Computed values

Compound  Symmetry  Functional  Electron effective mass m* [m_0]
ordered Sn0.75Si0.25O2  R-3  PBEsol  0.17